Simulation summary

When Pb2ZrSnO6 in No. 25 is calculated with WC, the theoretical band gap E_g is 2.48 eV.

We ran revTPSS on Al2Ge2O7 in C2/c and found that its theoretical band gap E_g is 3.81 eV.

We ran GGA-PBEsol on Mg4TaNbO9 in No. 158 and found that its theoretical band gap E_g is 3.88 eV.

When Ti3Sn in No. 221 (under biaxial strain of +1.6% in the (001) plane) is calculated with HSE12s, the theoretical band gap E_g is 0.00 eV.

We ran HSE on Ag7Al in No. 2 and found that its theoretical band gap E_g is 0.00 eV.

We ran HSE on KMnCl3 in Pm-3m and found that its theoretical band gap E_g is 5.41 eV.

When Sr4GeSeBr2 in P2/m is calculated with TASK, the theoretical band gap E_g is 1.05 eV.

We ran M06-SX on Hf2MnIn in P4/mmm and found that its theoretical band gap E_g is 0.00 eV.